Calculated properties

Calculations on KTl₂Ni₂F₇ in I4/mmm with r2SCAN+U yield an electron effective mass of 0.92 m₀.

With DFT (r2SCAN), we obtain for FeB-type zirconium monogermanide an average atomic basin volume of zirconium from Bader analysis of 15.6 Å^3 and an average atomic basin volume of germanium from Bader analysis of 22.0 Å^3.

With r2SCAN+U+rVV10, we obtain for PbInCrCl6 in P312 a Cl NQCC (absolute value) of 20.5 MHz and a Cl NQR frequency ν_NQR (highest line) of 11.5 MHz.

Calculations on CaPd₂Ga₃ in P6/mmm with DFT (r2SCAN) yield a N(EF) of 0.47 per eV per atom.